First-principles data

With rev-vdW-DF2, we obtain for CH2OH adsorbed on Ni/Si-terminated NiSi(111) a shortest bond from adsorbate C to surface Si of 1.94 Å, a shortest bond from adsorbate O to surface Si of 2.12 Å, a C-H bond length within the adsorbate of 1.10 Å, a C-O bond length within the adsorbate of 1.48 Å and a O-H bond length within the adsorbate of 0.99 Å.
With RPBE on r2SCAN geometries, we obtain for Ge migration by the interstitial mechanism in TaC (Fm-3m) (remark: not checked against measurements) a migration barrier (in all three dimensions) of 3.41 eV, a solution energy at the highest saddle (against bulk Ge) of 12.33 eV, an energy of the true interstitial above the lowest form, where it takes a host atom's site of 1.37 eV and a migration barrier as a true interstitial, never resting on a host atom's site of 2.05 eV.
With DFT-PBEsol, we obtain for a rutile cell of 8 TiO₂ formula units in which hafnium replaces 2 of the titanium atoms (single quasi-random cell, stress σ = 0, SG P1, a ≤ b (ideal rutile axes)) (remark: the same calculation in r2SCAN+rVV10 missed its lab check; the cell is polar, so this may be a frozen ferroelectric's response; undoped rutile TiO2 comes out much too soft) a soft-mode frequency along a of 162 cm-1, a soft-mode frequency along b of 162 cm-1, a soft-mode frequency along c of 162 cm-1, a soft-mode share of the ionic permittivity along a of 0.11, a soft-mode share of the ionic permittivity along b of 0.47 and a soft-mode share of the ionic permittivity along c of 0.14.
Calculations on TeEt2 adsorbed on bare Cu(111) (molecular adsorption, coverage 1.14 nm⁻²) with vdW-DF2 (remark: the same calculation in r2SCAN+rVV10 missed its lab check) yield an adsorption energy (negative if bound) of -0.86 eV.
With rev-vdW-DF2, we obtain for the reaction CH2CHCCH2* + O* → CH2CCHCH* + OH* on Ru(10-15) a C-H distance in the transition state (breaking bond) of 1.35 Å, a H-O distance in the transition state (forming bond) of 1.27 Å, a magnitude of the transition state's imaginary frequency (rigid slab) of 1373 cm-1, a net Bader charge on the adsorbate in the transition state of -1.47 e and a zero-point correction to the forward barrier of -0.16 eV.
Calculations on an O atom (bonded to 1 In, 1 Ga and 1 Zn; 3.98 Å from the defect) at an O vacancy holding one H (charge -1; as H on metal; the missing O was bonded to 2 In, 1 Ga and 1 Zn; nearest metals Zn at 1.6 Å, Ga at 2.2 Å, In at 2.4 Å, Ga at 3.1 Å and In at 3.3 Å) in amorphous InGaZnO4 with DFT (r2SCAN) (remark: not checked against measurements; a learned potential made the glass; metals trap two of the electrons, and in HSE06 such forms are almost never as stable as charge +1; without the cell's charged background, about 0.2 eV higher per unit of positive charge; with the core hole its sign may differ) yield an initial-state O 1s binding-energy shift (relative to its element's mean in the defect-free film) of -0.57 eV and an initial-state O 1s binding-energy shift (relative to the same atom without the defect) of 0.01 eV.
Calculations on an inhibitor layer of (3-aminopropyl)triethoxysilane (bound by APTES + H* → SiC7H18NO2* + C2H6O) on a-SiO₂ (4.1 OH/nm²) (1.45 nm² surface unit cell) with rev-vdW-DF2//r2SCAN+rVV10 (remark: r2SCAN+rVV10 missed its lab check on layers' densities and losses; one patch of a glass that a learned potential made; the slab has a lower form) yield a saturation coverage (until sites run out or further molecules gain over 0.6 eV less than the first) of 1.4 molecules per nm².
Calculations on the aqueous half-reaction [Cu(OH)3(H2O)] + e⁻ ⇌ [Cu(OH)3(H2O)]⁻ with ωB97M-V/C-PCM//B3LYP-D4 with no outer waters and a literature proton hydration energy (remark: the same calculation in ωB97M-V/SMD missed its lab check) yield a standard reduction potential vs SHE of 1.34 V.
Calculations on a free-standing (001) film of 8 cation layers cut from tetragonal (P42/nmc) ZrO2 (indexed on a 3.6 × 3.6 × 5.2 Å cell, with 2 H2O taken up on each face per 26 Å² cell) with PBEsol on r2SCAN+rVV10 geometries (remark: not checked against measurements) yield an energy of the crystal that it was cut from relative to the bulk monoclinic (P21/c) phase of 78.7 meV per cation.
With rev-vdW-DF2, we obtain for SiN(CH₃)₂ adsorbate on IrSi(011) with Si termination, indexed with axes b < a < c (remark: this method missed its lab check) a formation energy (against CH4(g), NH3(g), SiH4(g) and H2(g)) of -0.09 eV.
With optB88-vdW//rev-vdW-DF2, we obtain for SiCl₃CH₂CHCH₂* → CH₂CHCH₂* + SiCl₃* on Si-terminated RhSi(011) (MnP-type, b < a < c) (remark: not checked against measurements) a reaction energy (each species adsorbed separately) of -0.68 eV.
With B3LYP-D4/C-PCM, we obtain for the first intermediate in the aqueous cleavage of the Si-C bond of Si(NH2)3-CH2SiH3 (a cluster model of SiCN) by HF (3 further explicit waters, etchant at 1 mol/L, associative path; at this point: adduct) a Si-C distance (bond to the leaving group) of 1.881 Å, a Si-F distance (new bond) of 1.741 Å and an angle between the new bond and the bond to the leaving group of 95 degrees.
Calculations on the gas-phase reaction [GaMe2(NEtMe)]2 → 2 GaMe2(NEtMe) with a collision-limit estimate on ωB97M-V//PBE0-D3(BJ) (remark: not checked against measurements) yield a log10 of an upper bound on the high-pressure rate constant in s⁻¹ (200 °C) of 0.7, a log10 of an upper bound on the high-pressure rate constant in s⁻¹ (300 °C) of 4.2 and a log10 of an upper bound on the high-pressure rate constant in s⁻¹ (400 °C) of 6.6.
With PBEsol ΔSCF on r2SCAN+rVV10 geometries, we obtain for an N atom (bonded to 2 H and N; donating an H bond to F) of intact adsorbed N2H4 on F-terminated Si(100)-(2×1) (one F per dimer atom) (adsorbate coverage of 0.85 per nm²) a core-level N 1s binding energy (from the vacuum level of the adsorbate-free surface, calibrated to one measured line) of 406.30 eV.
With hybrid DFT (HSE06), we obtain for an O atom (bonded to 1 Si at 1.65 Å and 2 Zn at 2.05 to 2.09 Å; bonded to the added Si; 1.5 Å into the amorphous InGaZn4O7 from the interface) at Si on Zn's site with added H (charge +3; 2.3 Å into the amorphous InGaZn4O7 from the interface) in a stack of a-Al₂O₃ on a-InGaZn₄O₇ (remark: one small model of the interface; includes a wider rearrangement of the stack) an intrinsic-atomic-orbital (IAO) charge of O (ground state) of -1.09 e.
Calculations on the gas-phase reaction GaMe2(NHEt) → GaHMe2 + HN=CHMe with CCSD(T)//PBE0-D3(BJ) (remark: not checked against measurements) yield a reaction enthalpy at 298 K of 141.6 kJ/mol.
Calculations on a Zn atom (neighbours O at 1.87, 1.91, 1.99 and 2.15 Å; nearest metal Ga at 3.10 Å; 1.85 Å from the defect) at an O vacancy (charge +2; the missing O was bonded to 1 In, 1 Ga and 2 Zn; nearest metals Zn at 1.9 Å, Ga at 2.0 Å, In at 2.0 Å, Zn at 2.7 Å and Zn at 3.7 Å) in amorphous In-Ga-Zn-O (In:Ga:Zn = 2:1:1) with DFT (r2SCAN) (remark: not checked against measurements; a learned potential made the glass; includes a lasting rearrangement of the glass; without the cell's charged background, about 0.2 eV higher per unit of positive charge; with the core hole its sign may differ) yield an initial-state Zn 1s binding-energy shift (relative to its element's mean in the defect-free film) of 0.27 eV and an initial-state Zn 1s binding-energy shift (relative to the same atom without the defect) of 0.71 eV.
With optB88-vdW//rev-vdW-DF2, we obtain for MoF* dissociation to Mo* and F* on the Si-terminated Mo₅Si₃(110) surface (remark: the same calculation in rev-vdW-DF2 missed its lab check) an activation barrier from the adsorbed reactant of 1.41 eV.
Calculations on the reaction F(g) → F(surface) on Ge(100)-p(2×2) + 12.5 F/nm², adsorbed on the bare buckled-dimer surface (surface unit cell of 1.28 nm²) with RPBE//r2SCAN+rVV10 (remark: r2SCAN+rVV10 missed its lab check on metals; a rebuilt layer, which a real surface needn't reach) yield a mean reaction energy (from zero up to this coverage) of -4.03 eV.
Calculations on the production of GeH₃⁻ plus TaCl₄ by dissociative attachment of a free electron to vapor-phase Ta(GeH₃)Cl₄ with B2GP-PLYP-D3(BJ)//ωB97X-D3(BJ) (remark: not checked against measurements) yield a thermochemical threshold energy at 0 K of 0.51 eV.
Calculations on acetic acid adsorbed on bare cubic TaN(100), distorted (molecular adsorption, coverage 0.65 nm⁻²) with RPA@PBEsol//r2SCAN+rVV10 (remark: not checked against measurements; the thin slab distorts; the surface is metastable, as it has a lower form; at best metastable, as a reacted form is lower in r2SCAN+rVV10) yield an adsorption energy (negative if bound) of -1.70 eV.
Calculations on the Sc + Au system (two neutral atoms in free space) (unrestricted formalism, lowest electronic state obtained) with scalar-relativistic r2SCAN yield an expectation value of S² (2.2 Å apart) of 2.00.
Calculations on Ni₃Si (Pm-3m) with DFT (r2SCAN) yield a bulk modulus (uniform strain with no internal relaxation) of 239 GPa.
Calculations on gaseous SbH(NMe2) (name: (dimethylamido)hydridoantimony) with ωB97M-V//ωB97X-D3(BJ) (remark: not checked against measurements) yield an adiabatic ionization energy of 6.80 eV.